Calculated properties

| Compound | Symmetry | System | Method | Remark | Result |
|---|---|---|---|---|---|
| In<sub>6</sub>N<sub>3</sub>PAs<sub>2</sub>(10-10) surface | P31m | 17.3 Å thick film | LDA | doubtful: it includes the strain energy of another functional's geometry | surface energy 0.2 J/m2 |
| TaSn2SSe5 | Cm | sheet, 2 layers | r2SCAN+D3(BJ) | doubtful | work function 5.4 eV |
| TaW<sub>6</sub> | - | (10-10) slab, film thickness ~10 Å, {541}-oriented with respect to the parent cubic axes | EV93 | - | work function 4.0 eV |
| Mg2Zn3Se2Te3 | R3m | (11-20) surface, 6.4 Å film | HSE06 | - | surface energy 0.3 J/m2 |
| SrZn<sub>2</sub>Al<sub>6</sub> | P4/mmm | - | r2SCAN | - | lattice constant a 4.103 Å; lattice constant c 9.854 Å |
| CaLa2ZrO6 | R3 | Hf substituting for La (site 2 of 2), 1 in 6 | SevenNet-l3i5 (machine-learned potential) | - | substitution energy 1.4 eV |
| MgZnTe<sub>2</sub>(010) surface | Pna2<sub>1</sub> | 8.9 Å thick film | HSE06 | - | electron affinity 2.9 eV |
| RbTiSe2 | C2/c | - | HSE06 | - | formation energy -1.4 eV/atom |
| BaTiF5 | C2/c | neutral H interstitial, 42-atom cell, from the pure elements | SCAN+rVV10 | doubtful: it includes the strain energy of another functional's geometry | formation energy 1.0 eV |
| La<sub>2</sub>Zn<sub>3</sub>GaGe<sub>4</sub> | C222 | strontium incorporated on the lanthanum sublattice (SrLa), 1 out of 6 | r2SCAN | - | density of states within about 0.4 eV of the Fermi level 0.280 states/eV per atom |
| Nb2MoGa2 | P4/mbm | (100) surface, 6.7 Å film | r2SCAN+SOC | doubtful: it includes the strain energy of another functional's geometry | surface energy 2.6 J/m2 |
| tetragonal SrTiO<sub>3</sub> | - | tungsten incorporated on the strontium sublattice (WSr), 1 out of 8 | EV93 | doubtful: differences from other cells or methods may come from unequal k-meshes, smearings or other settings | largest spin moment on one atom 2.045 μB |
| NiGe<sub>4</sub>(001) surface | P4/nbm | 10.4 Å thick film | WC | - | work function 4.5 eV |
| Ge<sub>5</sub>Si<sub>5</sub>C<sub>2</sub> | P1 | neutral interstitial lithium atom (Li<sub>i</sub>), cell size N<sub>atoms</sub> = 48 | r2SCAN+SOC | - | density of states within about 0.4 eV of the Fermi level 0.103 states/eV per atom |
| LaHfRh<sub>2</sub>(110) surface | P4/mmm | 9.2 Å thick film | HSE06 | - | calculated band gap 0.0 eV |
| Ba2Au3 | R-3m | (10-11) surface, 12.2 Å film | HSE06 | - | density of states within about 0.2 eV of the Fermi level 0.522 states/eV per atom |